{"compound": "Ba2GdAmO6", "space_group": "Fm-3m", "system": "155Gd nuclear gamma resonance (NGR) spectrum", "method": "r2SCAN", "isomer shift against a source in SmPd3 (Gd) [mm/s]": 0.41, "quadrupole coupling (Gd) [mm/s]": -0.01, "field gradient Vzz (Gd) [×10²¹ V/m²]": -0.014, "field gradient's asymmetry (Gd)": 0.00}
{"compound": "Gd2Ni2In", "space_group": "Cmmm", "system": "155Gd nuclear gamma resonance (NGR) spectrum", "method": "r2SCAN", "isomer shift against a source in SmPd3 (Gd) [mm/s]": 0.22, "quadrupole coupling (Gd) [mm/s]": -1.31, "field gradient Vzz (Gd) [×10²¹ V/m²]": -2.98, "field gradient's asymmetry (Gd)": 0.46}
{"compound": "Gd2Ni2Al", "space_group": "Immm", "system": "155Gd nuclear gamma resonance (NGR) spectrum", "method": "r2SCAN", "isomer shift against a source in SmPd3 (Gd) [mm/s]": 0.13, "quadrupole coupling (Gd) [mm/s]": 3.79, "field gradient Vzz (Gd) [×10²¹ V/m²]": 8.62, "field gradient's asymmetry (Gd)": 0.40}
{"compound": "Gd2Co2Br", "space_group": "P-6m2", "system": "155Gd nuclear gamma resonance (NGR) spectrum", "method": "r2SCAN", "isomer shift against a source in SmPd3 (Gd) [mm/s]": 0.23, "quadrupole coupling (Gd) [mm/s]": 0.75, "field gradient Vzz (Gd) [×10²¹ V/m²]": 1.71, "field gradient's asymmetry (Gd)": 0.00}
{"compound": "GdRhIn2", "space_group": "Cmcm", "system": "155Gd Mössbauer spectrum", "method": "r2SCAN", "isomer shift against a source in SmPd3 (Gd) [mm/s]": 0.43, "quadrupole coupling (Gd) [mm/s]": 6.24, "field gradient Vzz (Gd) [×10²¹ V/m²]": 14.2, "field gradient's asymmetry (Gd)": 0.82}
{"compound": "KGdP4O12", "space_group": "C2/c", "system": "155Gd nuclear gamma resonance (NGR) spectrum", "method": "r2SCAN", "isomer shift against a source in SmPd3 (Gd) [mm/s]": 0.61, "quadrupole coupling (Gd) [mm/s]": -1.86, "field gradient Vzz (Gd) [×10²¹ V/m²]": -4.23, "field gradient's asymmetry (Gd)": 0.96}
{"compound": "GdY3Ni4", "space_group": "Pm", "system": "155Gd nuclear gamma resonance (NGR) spectrum", "method": "r2SCAN", "isomer shift against a source in SmPd3 (Gd) [mm/s]": 0.06, "quadrupole coupling (Gd) [mm/s]": -4.09, "field gradient Vzz (Gd) [×10²¹ V/m²]": -9.30, "field gradient's asymmetry (Gd)": 0.54}
{"compound": "GdSeCl", "space_group": "Pmmn", "system": "155Gd nuclear gamma resonance (NGR) spectrum", "method": "r2SCAN+rVV10", "isomer shift against a source in SmPd3 (Gd) [mm/s]": 0.54, "quadrupole coupling (Gd) [mm/s]": -2.31, "field gradient Vzz (Gd) [×10²¹ V/m²]": -5.24, "field gradient's asymmetry (Gd)": 0.07}
{"compound": "GdAu2(SO4)4", "space_group": "C2/m", "system": "155Gd nuclear gamma resonance (NGR) spectrum", "method": "r2SCAN", "isomer shift against a source in SmPd3 (Gd) [mm/s]": 0.68, "quadrupole coupling (Gd) [mm/s]": 1.12, "field gradient Vzz (Gd) [×10²¹ V/m²]": 2.55, "field gradient's asymmetry (Gd)": 0.65}
{"compound": "gadolinium vanadate", "space_group": "I4_1/a", "system": "155Gd nuclear gamma resonance (NGR) spectrum", "method": "r2SCAN", "isomer shift against a source in SmPd3 (Gd) [mm/s]": 0.57, "quadrupole coupling (Gd) [mm/s]": -3.43, "field gradient Vzz (Gd) [×10²¹ V/m²]": -7.80, "field gradient's asymmetry (Gd)": 0.00}
{"compound": "NaGdRhH6", "space_group": "F-43m", "system": "155Gd nuclear gamma resonance (NGR) spectrum", "method": "r2SCAN", "isomer shift against a source in SmPd3 (Gd) [mm/s]": 0.60, "quadrupole coupling (Gd) [mm/s]": 0.06}
{"compound": "GdAu2Zn3", "space_group": "P6/mmm", "system": "155Gd nuclear gamma resonance (NGR) spectrum", "method": "r2SCAN", "isomer shift against a source in SmPd3 (Gd) [mm/s]": 0.51, "quadrupole coupling (Gd) [mm/s]": 6.05, "field gradient Vzz (Gd) [×10²¹ V/m²]": 13.7, "field gradient's asymmetry (Gd)": 0.00}
{"compound": "Gd(OH)2Br", "space_group": "P2_1/m", "system": "155Gd nuclear gamma resonance (NGR) spectrum", "method": "r2SCAN+rVV10", "isomer shift against a source in SmPd3 (Gd) [mm/s]": 0.57, "quadrupole coupling (Gd) [mm/s]": 6.97, "field gradient Vzz (Gd) [×10²¹ V/m²]": 15.8, "field gradient's asymmetry (Gd)": 0.11}
{"compound": "CsGdMgS3", "space_group": "Cmcm", "system": "155Gd nuclear gamma resonance (NGR) spectrum", "method": "r2SCAN+rVV10", "isomer shift against a source in SmPd3 (Gd) [mm/s]": 0.50, "quadrupole coupling (Gd) [mm/s]": 4.22, "field gradient Vzz (Gd) [×10²¹ V/m²]": 9.60, "field gradient's asymmetry (Gd)": 0.58}
{"compound": "A-site-ordered perovskite GdCu3Mn4O12", "system": "155Gd nuclear gamma resonance (NGR) spectrum", "method": "r2SCAN", "isomer shift against a source in SmPd3 (Gd) [mm/s]": 0.64, "quadrupole coupling (Gd) [mm/s]": 0.00}
{"compound": "Gd2Co3Ge5", "space_group": "C2/c", "system": "155Gd nuclear gamma resonance (NGR) spectrum", "method": "r2SCAN", "isomer shift against a source in SmPd3 (Gd) [mm/s]": 0.59, "quadrupole coupling (Gd) [mm/s]": -1.33, "field gradient Vzz (Gd) [×10²¹ V/m²]": -3.03, "field gradient's asymmetry (Gd)": 0.64}
{"compound": "Gd2Ti4O11", "space_group": "C2/c", "system": "155Gd Mössbauer spectrum", "method": "r2SCAN", "isomer shift against a source in SmPd3 (Gd) [mm/s]": 0.58, "quadrupole coupling (Gd) [mm/s]": -3.57, "field gradient Vzz (Gd) [×10²¹ V/m²]": -8.11, "field gradient's asymmetry (Gd)": 0.89}
{"compound": "GdMnGe2O7", "space_group": "Cmme", "system": "155Gd Mössbauer spectrum", "method": "r2SCAN", "isomer shift against a source in SmPd3 (Gd) [mm/s]": 0.55, "quadrupole coupling (Gd) [mm/s]": 7.84, "field gradient Vzz (Gd) [×10²¹ V/m²]": 17.8, "field gradient's asymmetry (Gd)": 0.57}
{"compound": "Gd2RuPt", "space_group": "P4/mmm", "system": "155Gd nuclear gamma resonance (NGR) spectrum", "method": "r2SCAN", "isomer shift against a source in SmPd3 (Gd) [mm/s]": 0.09, "quadrupole coupling (Gd) [mm/s]": 1.31, "field gradient Vzz (Gd) [×10²¹ V/m²]": 2.99, "field gradient's asymmetry (Gd)": 0.00}
{"compound": "GdI2Cl", "space_group": "C2/m", "system": "155Gd Mössbauer spectrum", "method": "r2SCAN+rVV10", "isomer shift against a source in SmPd3 (Gd) [mm/s]": 0.53, "quadrupole coupling (Gd) [mm/s]": -1.67, "field gradient Vzz (Gd) [×10²¹ V/m²]": -3.79, "field gradient's asymmetry (Gd)": 0.67}
{"compound": "Gd2MgTl", "space_group": "Fm-3m", "system": "155Gd nuclear gamma resonance (NGR) spectrum", "method": "r2SCAN", "isomer shift against a source in SmPd3 (Gd) [mm/s]": 0.39, "quadrupole coupling (Gd) [mm/s]": -1.15, "field gradient Vzz (Gd) [×10²¹ V/m²]": -2.61, "field gradient's asymmetry (Gd)": 0.00}
{"compound": "Gd3Ni6Al2", "space_group": "Im-3m", "system": "155Gd nuclear gamma resonance (NGR) spectrum", "method": "r2SCAN", "isomer shift against a source in SmPd3 (Gd) [mm/s]": 0.11, "quadrupole coupling (Gd) [mm/s]": 7.12, "field gradient Vzz (Gd) [×10²¹ V/m²]": 16.2, "field gradient's asymmetry (Gd)": 0.00}
{"compound": "Ba2GdAlSe5", "space_group": "P-1", "system": "155Gd nuclear gamma resonance (NGR) spectrum", "method": "r2SCAN+rVV10", "isomer shift against a source in SmPd3 (Gd) [mm/s]": 0.51, "quadrupole coupling (Gd) [mm/s]": 2.13, "field gradient Vzz (Gd) [×10²¹ V/m²]": 4.85, "field gradient's asymmetry (Gd)": 0.69}
{"compound": "Ba4GdTc3O12", "space_group": "C2/m", "system": "155Gd nuclear gamma resonance (NGR) spectrum", "method": "r2SCAN", "isomer shift against a source in SmPd3 (Gd) [mm/s]": 0.46, "quadrupole coupling (Gd) [mm/s]": -1.31, "field gradient Vzz (Gd) [×10²¹ V/m²]": -2.98, "field gradient's asymmetry (Gd)": 0.60}
{"compound": "FrGdHgSe3", "space_group": "Cmcm", "system": "155Gd nuclear gamma resonance (NGR) spectrum", "method": "r2SCAN+rVV10", "isomer shift against a source in SmPd3 (Gd) [mm/s]": 0.55, "quadrupole coupling (Gd) [mm/s]": 3.10, "field gradient Vzz (Gd) [×10²¹ V/m²]": 7.05, "field gradient's asymmetry (Gd)": 0.19}
{"compound": "Cs2LiGdI6", "space_group": "Fm-3m", "system": "155Gd Mössbauer spectrum", "method": "r2SCAN+rVV10", "isomer shift against a source in SmPd3 (Gd) [mm/s]": 0.54, "quadrupole coupling (Gd) [mm/s]": 0.00}
{"compound": "CeGdZn2As2O2", "space_group": "P4mm", "system": "155Gd nuclear gamma resonance (NGR) spectrum", "method": "r2SCAN", "isomer shift against a source in SmPd3 (Gd) [mm/s]": 0.55, "quadrupole coupling (Gd) [mm/s]": 7.71, "field gradient Vzz (Gd) [×10²¹ V/m²]": 17.5, "field gradient's asymmetry (Gd)": 0.06}
{"compound": "GdSn2", "space_group": "Cmcm", "system": "155Gd Mössbauer spectrum", "method": "r2SCAN", "isomer shift against a source in SmPd3 (Gd) [mm/s]": 0.58, "quadrupole coupling (Gd) [mm/s]": -0.79, "field gradient Vzz (Gd) [×10²¹ V/m²]": -1.80, "field gradient's asymmetry (Gd)": 0.21}
{"compound": "Gd2ZnSb4", "space_group": "P-4m2", "system": "155Gd nuclear gamma resonance (NGR) spectrum", "method": "r2SCAN+rVV10", "isomer shift against a source in SmPd3 (Gd) [mm/s]": 0.64, "quadrupole coupling (Gd) [mm/s]": 2.32, "field gradient Vzz (Gd) [×10²¹ V/m²]": 5.26, "field gradient's asymmetry (Gd)": 0.96}
{"compound": "BaGdFe2O5", "space_group": "Pmma", "system": "155Gd nuclear gamma resonance (NGR) spectrum", "method": "r2SCAN", "isomer shift against a source in SmPd3 (Gd) [mm/s]": 0.57, "quadrupole coupling (Gd) [mm/s]": 1.70, "field gradient Vzz (Gd) [×10²¹ V/m²]": 3.86, "field gradient's asymmetry (Gd)": 0.80}
{"compound": "GdMgAg2", "space_group": "Fm-3m", "system": "155Gd nuclear gamma resonance (NGR) spectrum", "method": "r2SCAN", "isomer shift against a source in SmPd3 (Gd) [mm/s]": 0.37, "quadrupole coupling (Gd) [mm/s]": -0.44, "field gradient Vzz (Gd) [×10²¹ V/m²]": -0.99, "field gradient's asymmetry (Gd)": 0.00}
{"compound": "GdAu", "space_group": "Pm-3m", "system": "155Gd nuclear gamma resonance (NGR) spectrum", "method": "r2SCAN", "isomer shift against a source in SmPd3 (Gd) [mm/s]": 0.21, "quadrupole coupling (Gd) [mm/s]": -0.66, "field gradient Vzz (Gd) [×10²¹ V/m²]": -1.51, "field gradient's asymmetry (Gd)": 0.00}